First-principles data

crystal, symmetry, system, method, remark, result
orthorhombic Ca2PtO4, "Pbam, No. 55", at 600 K, r²SCAN, -, κ_L along a 4.1 W/mK; lattice thermal conductivity along the b axis 5.1 W/mK; phonon thermal conductivity parallel to c 13 W/mK
trigonal BaGe4O9, "P321, No. 150", at 600 K, r²SCAN, -, lattice thermal conductivity 2.1 W/mK; k_L (no isotope scattering) 2.1 W/mK; lattice thermal conductivity κ_L for 100 nm grains 1.9 W/mK; lattice thermal diffusivity 0.74 mm²/s; isochoric heat capacity Cv 2.81 MJ/(m³ K); heat-capacity-weighted anharmonic phonon linewidth as a percentage of frequency 3.0
orthorhombic HoCuS2, "Pnma, No. 62", at 300 K, r²SCAN, -, κ_L along a 2.0 W/mK; lattice thermal conductivity along the b axis 2.6 W/mK; phonon thermal conductivity parallel to c 1.8 W/mK
BaSrRhO3, C2/m, at 300 K, r²SCAN, "metallic, and in good metals electrons carry most of the heat; the lattice part leaves out scattering by electrons, so may be too high", lattice thermal conductivity 5.2 W/mK; k_L (no isotope scattering) 5.2 W/mK; lattice thermal conductivity κ_L for 100 nm grains 3.6 W/mK; lattice thermal diffusivity 2.3 mm²/s; isochoric heat capacity Cv 2.23 MJ/(m³ K); heat-capacity-weighted anharmonic phonon linewidth as a percentage of frequency 2.3
monoclinic Ca2GaRuO6, "P21/c, No. 14", at 300 K, r²SCAN, -, lattice thermal conductivity 6.9 W/mK; k_L (no isotope scattering) 7.0 W/mK; lattice thermal conductivity κ_L for 100 nm grains 5.0 W/mK; lattice thermal diffusivity 2.4 mm²/s; isochoric heat capacity Cv 2.92 MJ/(m³ K); heat-capacity-weighted anharmonic phonon linewidth as a percentage of frequency 2.0
tetragonal MgBeSi2P4, "I-4, No. 82", at 600 K, r²SCAN, -, lattice thermal conductivity 15 W/mK; k_L (no isotope scattering) 15 W/mK; lattice thermal conductivity κ_L for 100 nm grains 8.6 W/mK; lattice thermal diffusivity 7.3 mm²/s; isochoric heat capacity Cv 2.08 MJ/(m³ K); heat-capacity-weighted anharmonic phonon linewidth as a percentage of frequency 1.1
Rb4MgCdPb2, C2/m, at 300 K, r²SCAN, -, κ_L along a 0.45 W/mK; lattice thermal conductivity along the b axis 0.46 W/mK; phonon thermal conductivity parallel to c 0.58 W/mK
NaZnHP2O7, P-1, at 300 K, r²SCAN, -, κ_L along a 1.9 W/mK; lattice thermal conductivity along the b axis 1.7 W/mK; phonon thermal conductivity parallel to c 1.6 W/mK